* CaPd4P2 (space group P4_2/mnm, #136), La-on-Ca substitution, 12.5% La doping: DFT-r2SCAN lattice parameter a 7.831 Å, c lattice constant 3.687 Å, ⟨d⟩ from the doped site to its 20 NNs 3.312 Å, change in average atomic volume 0.586 %
* TaNb4Si3 (space group C2/c, #15): HISS D(E) averaged from about 0.4 eV below to about 0.4 eV above E_F 0.394 states/eV per atom
* TaNi (space group P6_3/mmc, #194), Ag-on-Ni substitution, 1/18 substitution: DFT-r2SCAN substitution energy E_sub 1.86 eV
* Ta5Nb2Co6 (space group R-3m, #166), (10-11) surface, 12.6 Å slab: r2SCAN+rVV10 computed band gap 0.00 eV